DFT results

Compound; Space group; Theory; Result
Li2TiVO4; P2/m; hybrid DFT (HSE06); maximum magnitude of the atomic-sphere moment μ(V) 1.96 μB
Cs5As2Cl2; Cmce; hybrid DFT (HSE06); maximum magnitude of the atomic-sphere moment μ(As) 0.14 μB
ZnVP2O7; P-1; hybrid DFT (HSE06); maximum magnitude of the atomic-sphere moment μ(V) 2.21 μB
Au3Sb2F18; P21/c; hybrid DFT (HSE06); maximum magnitude of the atomic-sphere moment μ(Au) 0.62 μB
AgCu(SeO4)2; P-1; hybrid DFT (HSE06); "maximum magnitude of the atomic-sphere moment μ(Cu) 0.79 μB; maximum magnitude of the atomic-sphere moment μ(Ag) 0.56 μB"
Cu3GeO2(PO4)2; P21/m; hybrid DFT (HSE06); maximum magnitude of the atomic-sphere moment μ(Cu) 0.79 μB
C12H20CuN10O6; P-1; hybrid DFT (HSE06); maximum magnitude of the atomic-sphere moment μ(Cu) 0.74 μB
Nb3AtBr7; P3m1; hybrid DFT (HSE06); maximum magnitude of the atomic-sphere moment μ(Nb) 0.19 μB